Simulation summary

isolated germanium adatom on an unsupported 2H-WS2 monolayer / HSE06 hybrid DFT (remark: such sites, shapes and spins missed their lab check) / vertical height of Ge above the outermost atomic layer of the monolayer, charge state +1 1.92 Å / net atomic charge of Ge from Bader analysis, charge state +1 0.69 e / total spin magnetization for charge state 0 2 μB / d(Ge–S) to the nearest neighbour at q = 0 2.36 Å / vertical height of Ge above the outermost atomic layer of the monolayer, charge state 0 2.35 Å / net atomic charge of Ge from Bader analysis, charge state 0 0.22 e